Computed values

ZnWO4·H2O (No. 2), window: 700 1400 | GGA-PBEsol | Raman shift of the strongest line from 700 to 1400 cm⁻¹: 969 cm⁻¹ | absolute Raman efficiency of the dominant line in the 700–1400 cm⁻¹ window: 322.9 10⁻⁹ per cm and steradian | total Raman efficiency S_tot in the 700–1400 cm⁻¹ window without LO lines: 493.2 10⁻⁹ per cm and steradian | integrated intensity of the strongest Raman peak between 700 and 1400 cm⁻¹ relative to the whole spectrum: 28 % | highest Γ-point phonon frequency without LO–TO splitting: 3420 cm⁻¹
BaSeO3 (barium selenite) (No. 160), window: 700 1400 | r²SCAN | Raman shift of the strongest line from 700 to 1400 cm⁻¹: 752 cm⁻¹ | absolute Raman efficiency of the dominant line in the 700–1400 cm⁻¹ window: 312.1 10⁻⁹ per cm and steradian | total Raman efficiency S_tot in the 700–1400 cm⁻¹ window without LO lines: 312.1 10⁻⁹ per cm and steradian | integrated intensity of the dominant Raman line in the 700 to 1400 cm⁻¹ window normalised to the sum over all lines above 50 cm⁻¹ (LO lines excluded): 34 % | highest Γ-point phonon frequency without LO–TO splitting: 752 cm⁻¹
MgZnMo2O8 (C2/m), window: 700 1400 | r²SCAN | Raman shift of the strongest line from 700 to 1400 cm⁻¹: 963 cm⁻¹ | absolute Raman efficiency of the dominant line in the 700–1400 cm⁻¹ window: 165.3 10⁻⁹ per cm and steradian | total Raman efficiency S_tot in the 700–1400 cm⁻¹ window without LO lines: 452.9 10⁻⁹ per cm and steradian | integrated intensity of the strongest Raman peak between 700 and 1400 cm⁻¹ relative to the whole spectrum: 20 % | highest Γ-point phonon frequency without LO–TO splitting: 987 cm⁻¹
ZnSeO4 (Pnma), window: 700 1400 | r2SCAN+rVV10 | Raman shift of the strongest line from 700 to 1400 cm⁻¹: 872 cm⁻¹ | absolute Raman efficiency of the dominant line in the 700–1400 cm⁻¹ window: 424.6 10⁻⁹ per cm and steradian | total Raman efficiency S_tot in the 700–1400 cm⁻¹ window without LO lines: 750.7 10⁻⁹ per cm and steradian | integrated intensity of the strongest Raman peak between 700 and 1400 cm⁻¹ relative to the whole spectrum: 40 % | highest Γ-point phonon frequency without LO–TO splitting: 921 cm⁻¹
MgZrTa2O8 (No. 15), window: 700 1400 | GGA-PBEsol | Raman shift of the strongest line from 700 to 1400 cm⁻¹: 833 cm⁻¹ | absolute Raman efficiency of the dominant line in the 700–1400 cm⁻¹ window: 114.5 10⁻⁹ per cm and steradian | total Raman efficiency S_tot in the 700–1400 cm⁻¹ window without LO lines: 125.5 10⁻⁹ per cm and steradian | integrated intensity of the strongest Raman peak between 700 and 1400 cm⁻¹ relative to the whole spectrum: 9 % | highest Γ-point phonon frequency without LO–TO splitting: 833 cm⁻¹
kieserite-type MgSeO4·H2O | r²SCAN (remark: with a line 86% as strong at 849 cm⁻¹) | Raman shift of the strongest line from 700 to 1400 cm⁻¹: 901 cm⁻¹
Zr(SeO3)F2 (No. 62), window: 700 1400 | r²SCAN | Raman shift of the strongest line from 700 to 1400 cm⁻¹: 714 cm⁻¹ | absolute Raman efficiency of the dominant line in the 700–1400 cm⁻¹ window: 124.1 10⁻⁹ per cm and steradian | total Raman efficiency S_tot in the 700–1400 cm⁻¹ window without LO lines: 180.4 10⁻⁹ per cm and steradian | integrated intensity of the strongest Raman peak between 700 and 1400 cm⁻¹ relative to the whole spectrum: 30 % | highest Γ-point phonon frequency without LO–TO splitting: 914 cm⁻¹
Sn(SeO3)2 (stannic selenite) (No. 147), window: 700 1400 | r²SCAN | Raman shift of the strongest line from 700 to 1400 cm⁻¹: 895 cm⁻¹ | absolute Raman efficiency of the dominant line in the 700–1400 cm⁻¹ window: 42.2 10⁻⁹ per cm and steradian | total Raman efficiency S_tot in the 700–1400 cm⁻¹ window without LO lines: 42.2 10⁻⁹ per cm and steradian | integrated intensity of the dominant Raman line in the 700 to 1400 cm⁻¹ window normalised to the sum over all lines above 50 cm⁻¹ (LO lines excluded): 5 % | highest Γ-point phonon frequency without LO–TO splitting: 895 cm⁻¹
BiRe3O12 (No. 176), window: 700 1400 | r2SCAN+rVV10 | Raman shift of the strongest line from 700 to 1400 cm⁻¹: 989 cm⁻¹ | absolute Raman efficiency of the dominant line in the 700–1400 cm⁻¹ window: 238.9 10⁻⁹ per cm and steradian | total Raman efficiency S_tot in the 700–1400 cm⁻¹ window without LO lines: 747.4 10⁻⁹ per cm and steradian | integrated intensity of the strongest Raman peak between 700 and 1400 cm⁻¹ relative to the whole spectrum: 18 % | highest Γ-point phonon frequency without LO–TO splitting: 1046 cm⁻¹
TiO(SeO4) (P21/c), window: 700 1400 | r2SCAN+rVV10 | Raman shift of the strongest line from 700 to 1400 cm⁻¹: 705 cm⁻¹ | absolute Raman efficiency of the dominant line in the 700–1400 cm⁻¹ window: 3954.4 10⁻⁹ per cm and steradian | total Raman efficiency S_tot in the 700–1400 cm⁻¹ window without LO lines: 4693.2 10⁻⁹ per cm and steradian | integrated intensity of the strongest Raman peak between 700 and 1400 cm⁻¹ relative to the whole spectrum: 61 % | highest Γ-point phonon frequency without LO–TO splitting: 1004 cm⁻¹
ThW2O8 (thorium(IV) tungstate) (No. 164) | r²SCAN (remark: with a line 81% as strong at 1012 cm⁻¹) | Raman shift of the strongest line from 700 to 1400 cm⁻¹: 749 cm⁻¹